C4H7N3Se2 (P2_1/c) by r²SCAN+rVV10 → formation energy per atom 0.03 eV atom⁻¹